{"formula": "the reaction Co(Me-amd)2* → Co(Me-amd)* + Me-amd* on Si-terminated CoSi2(111) precovered with 2.0 Me-amd per nm²", "case": "1.49 nm² cell, Me-amd: N,N'-dimethylacetamidinate", "xc": "RPBE//rev-vdW-DF2", "remark": "the layer rearranges into a higher form than its reference, and a lower one may exist; no saddle was found on the path", "barrier along the proposed path, relative to the gas-phase reactant [eV]": 1.07}
{"formula": "reaction Ni(CH2CHCH2)(Cp)* → Ni(Cp)* + CH2CHCH2* on Ni/Si-terminated NiSi(111) precovered with 7.8 Ni per nm²", "case": "simulation cell of 1.16 nm² in the surface plane", "xc": "rev-vdW-DF2", "remark": "this method missed its lab check on clean surfaces' barriers; the barrier may be far too high, as the top wasn't joined to the reactant; a lower path, on which other bonds change too, may exist; no saddle, as the path falls straight to the products", "barrier along the proposed path, relative to the gas-phase reactant [eV]": -3.41}
{"formula": "I2* → 2 I* on the Al-terminated (10-11) surface of Ni2Al3", "xc": "optB88-vdW//rev-vdW-DF2", "remark": "the same calculation in rev-vdW-DF2 missed its lab check; no saddle, as the path falls straight to the products; a reactant or product has no intact minimum", "barrier along the proposed path, relative to the gas-phase reactant [eV]": -1.77}
{"formula": "the reaction Br2* → 2 Br* on Al-terminated γ-TiAl(110)", "xc": "r2SCAN+rVV10//rev-vdW-DF2", "remark": "the same calculation in rev-vdW-DF2 missed its lab check; no saddle, as the path falls straight to the products; the slab's lower magnetic state isn't used; a reactant or product has no intact minimum", "barrier along the proposed path, relative to the gas-phase reactant [eV]": -1.63}
{"formula": "dissociation of adsorbed SiH4 into adsorbed SiH3 and H on Si-precovered Ir(211) (3.7 Si atoms per nm²)", "case": "simulation cell of 1.09 nm² in the surface plane", "xc": "optB88-vdW//rev-vdW-DF2", "remark": "the same calculation in rev-vdW-DF2 missed its lab check on clean surfaces' barriers; no saddle was found on the path; a reactant or product has no intact minimum; further bonds break past the saddle", "barrier along the proposed path, relative to the gas-phase reactant [eV]": -0.20}
{"formula": "reaction Al(Me-amd)I2* → Al(Me-amd)I* + I* on Al-terminated NiAl(100)", "case": "Me-amd: N,N'-dimethylacetamidinate", "xc": "r2SCAN+rVV10//rev-vdW-DF2", "remark": "the same calculation in rev-vdW-DF2 missed its lab check; close to its periodic image, so may depend on the cell's size; no saddle was found on the path", "barrier along the proposed path, relative to the gas-phase reactant [eV]": -3.65}